We ran MS0 on orthorhombic TiCd3 in Pmmn, #59 and found that its density of states within about 0.2 eV of the Fermi level is 0.861 states/eV per atom.
When C6H6AlIO2 in P-1 is calculated with HSE06+D3, the calculated band gap is 4.06 eV.
We ran DFT (PBEsol) on orthorhombic ZrSi3C4 in Amm2, #38 and found that its lowest optical phonon at the zone centre (negative if imaginary) is 146.1 cm⁻¹.
We ran HSE06 hybrid DFT on tetragonal W3Pd2 in I4/mmm, #139 (biaxially strained by +2% in the (110) plane) and found that its calculated band gap is 0.00 eV.
When rhombohedral LaSiO in R-3m, #166 is calculated with r2SCAN meta-GGA, the mean electron effective mass is 0.33 electron masses.
We ran HSE06 hybrid DFT on YAP (YAlO3) (biaxially strained by +0.5% in the (001) plane) and found that its calculated smallest direct gap is 7.516 eV, its energy relative to the unstrained cell is 0.500 meV/atom and its mean in-plane stress, positive in tension is 1.861 GPa.
When α-oxygen (O) (-1% uniaxial deformation along [010]) is calculated with HSE06+D3, the density is 1.414 g/cm³, the shortest distance from O to its first shell of neighbours is 1.209 Å, the longest distance from O to its first shell of neighbours is 1.209 Å and the mean transverse strain is 0.223 %. Experimentally, unstrained O2 (α, C2/m) has a density of 1538 kg/m³.
We ran SevenNet-0 (machine-learned potential) on MgMn2C in R3m and found that its lowest optical phonon at the zone centre (negative if imaginary) is 144.3 cm⁻¹.
We ran AK13 on monoclinic MgPb3S4 in C2/m, #12 (biaxially strained by +1% in the (001) plane) and found that its mean electron effective mass is 0.40 electron masses.
When orthorhombic LaPdZn in Pnma, #62 (+1% uniaxial deformation along [001]) is calculated with r2SCAN meta-GGA, the density of states within about 0.4 eV of the Fermi level is 0.622 states/eV per atom, the energy relative to the unstrained cell is 0.103 meV/atom and the uniaxial stress, positive in tension is 0.307 GPa.
We ran DFT (PBEsol) on Cu6NAsBi2 in Fm-3m and found that its volume is 16.1 Å³ per atom.
When orthorhombic CoPtNi2Si4 in Amm2, #38 (Amm2 configuration, 50% heteroatomic pairs) is calculated with r2SCAN meta-GGA, the density of states within about 0.4 eV of the Fermi level is 0.321 states/eV per atom and the energy relative to the I4mm order with 100% unlike pairs is -22.58 meV/atom.
When orthorhombic Fe5Hg in Cmmm, #65 is calculated with r2SCAN meta-GGA, the density of states within about 0.2 eV of the Fermi level is 0.610 states/eV per atom, the spin polarisation near the Fermi level is -52.17 %, the shear modulus (Hill average) is 53.46 GPa, the Young's modulus (Hill average) is 143.2 GPa, the largest spin moment on one atom is 3.003 μB and the Poisson's ratio (Hill average) is 0.339.
When monoclinic C4O2S4 in P21/c, #14 (pressurized to 1 GPa) is calculated with r2SCAN+D3(BJ), the calculated band gap is 2.64 eV.
We ran r2SCAN meta-GGA on orthorhombic TaTi3C2Si2 in Pmm2, #25 and found that its formation energy is -0.37 eV per atom.
We ran optB88-vdW on orthorhombic Mo2As2P in Imm2, #44 (Imm2 configuration, 30% heteroatomic pairs) and found that its density of states within about 0.4 eV of the Fermi level is 0.272 states/eV per atom.